DFT results

Formula, Symmetry, Functional, Average electron effective mass [m_e]
ordered ZnS0.5Se0.25Te0.25, "P3m1, No. 156", SCAN, 0.16